Calculated properties

Within a mean-field microkinetic model on optB88-vdW//rev-vdW-DF2 (worse than guessing on published processes), Pt deposition on the (111) face of Pt via thermal ALD half-cycles of Pt(acac)2 and B2H6 (doses: 10 Pa for 2 s then 100 Pa for 10 s, with 5 s purges, acac: acetylacetonate) (remark: this model missed its lab check; the model has no sink for the precursor's carbon, so any that stays limits growth; saturation is unsure, as dense layers rebuild the surface; unlimited, CVD-like growth from an endless supply of gas, with solid B favoured) is found to have a net Pt growth per cycle (400 °C) of 1.2 atoms/nm².